According to r2SCAN+rVV10, tetragonal CsSbCl$_4$F$_2$ (#84) has a minimum antimony–fluorine bond distance d$_{min}$ of 1.94 Å, a minimum antimony–chlorine bond distance d$_{min}$ of 2.36 Å and a minimum cesium–fluorine bond distance d$_{min}$ of 3.19 Å.